When Cu2InGaO4 (space group C2/m) (-1% uniaxial strain along [001]) is calculated with PBEsol, the CBM effective mass is 0.46 m0.
We ran GLLB-SC on 6H-SiC (space group P63mc) and found that its harmonic mean of the directional hole effective masses is 0.498 m0. In experiments on it, the hole mass is 1 m_e (6H).